Simulation summary

fcc Ir Σ27 (1 -4 1)/(-11 -4 5) asymmetric grain boundary (θ = 35.4°) with interstitial C, stability rank 134 (of 148 sites, from the most stable down) by ML interatomic potential, 1.06 solute atoms per nm² of area by DFT-PBEsol (remark: not checked against measurements) -> ΔE_seg (reference: solute at its most stable site in bulk Ir, negative = favourable) 0.24 eV